Computed values

crystal	system	theory	remark	O 1s binding energy shift in the initial-state approximation, relative to the O mean in the pristine film [eV]	initial-state O 1s core-level shift (CLS) from the same atom's binding energy in the pristine structure [eV]
low-density non-crystalline InGaZnO4 (mass density 4.75 g/cm³)	O atom (bonded to 1 In, 1 Ga and 1 Zn; 2.19 Å from the defect) at an O vacancy holding one H (charge -1; as H on metal; the missing O was bonded to 1 Ga and 3 Zn; nearest metals Ga at 1.7 Å, Zn at 1.8 Å, Zn at 2.1 Å, Ga at 3.7 Å and In at 3.7 Å)	r²SCAN	not checked against measurements; a learned potential made the glass; it may ionize in a larger cell; metals trap two of the electrons, and in HSE06 such forms are almost never as stable as charge +1; without the cell's charged background, about 0.2 eV higher per unit of positive charge; with the core hole its sign may differ	-0.19	0.28